## Cu in #225, Mn_Cu + O_i defect complex, 108-site supercell
DFT-r2SCAN results
Mn-O distance (in the most stable configuration found): 1.90 Å